HSE06 predicts that the Mg-Ga pair (Mg$_\text{Si}$–Ga$_\text{Si}$) in 4H-silicon carbide (4H polytype, charge 0, spin 3/2, on the hexagonal site of Si and the quasi-cubic site of Si, about Cs symmetry, nucleus: Si with 4 C at 1.86 to 1.88 Å, 3.89 Å from the atom with the most spin, mean of 2 alike) (remark: the isotropic part lacks core polarization) has an eigenvalue of A(²⁹Si) closest to zero of 8.38 MHz, an intermediate-magnitude principal value of the ²⁹Si hyperfine tensor of 9.43 MHz and a largest-magnitude principal component of A(²⁹Si) of 9.54 MHz. RPBE on r²SCAN geometries gives Sn in solid solution in zirconium monocarbide [No. 225] (chemical potentials bounded by the elemental phases or spontaneous vacancy formation, competing compounds not considered) (remark: the same calculation in r2SCAN missed its lab check; this route is in doubt) an activation energy for Zr-vacancy-mediated diffusion at equilibrium under Zr-rich conditions, referenced to the most stable site of 9.57 eV and an activation energy for Zr-vacancy-mediated diffusion at equilibrium under C-rich conditions, referenced to the most stable site of 8.69 eV. r²SCAN molecular dynamics predicts that a PKA on the Al sublattice of aluminium oxide (corundum lattice, primary knock-on atom with 6 bonds to O, 190-atom simulation cell at 0 K, initial velocity along [0.22 -0.47 0.25 1], 41° off the direction of a bond partner, impact parameter 0.7 Å for the Al atom 2.6 Å ahead, one run at a recoil energy of 39.1 eV) has a kinetic energy of the primary knock-on atom at 3.36 fs of 35.08 eV, a kinetic energy of the primary knock-on atom at 4.73 fs of 30.67 eV, a kinetic energy of the primary knock-on atom at 7.62 fs of 18.08 eV, a kinetic energy of the primary knock-on atom at 11.16 fs of 6.04 eV, a kinetic energy of the primary knock-on atom at 15.93 fs of 1.35 eV and a kinetic energy of the primary knock-on atom at 24.04 fs of 0.94 eV. r²SCAN+rVV10 predicts that monolayer PtSe2 on a polar monolayer of α-In2Se3-type In2Te3 (2×2 on √3×√3 cells, rotated by 30°, the polar layer strained to fit) (remark: not checked against measurements) has a biaxial strain of the α-In2Se3-type In2Te3 layer of -1.54 %, a magnitude of the vacuum-level difference across a freestanding α-In$_2$Se$_3$-type In$_2$Te$_3$ layer on this lattice of 1.026 V and a biaxial lattice strain on PtSe$_2$ of 0.00 %.